Task: estimate the HSE06 on r2SCAN geometries result for an O atom (bonded to 3 In and 1 Ga at 2.05 to 2.21 Å) in low-density amorphous InGaZnO4 (5.53 g/cm³) (defect-free quenched configuration #2) (remark: such values missed their lab check; a learned potential made the glass).
Answer: quadrupole coupling C_Q of ¹⁷O -2.09 MHz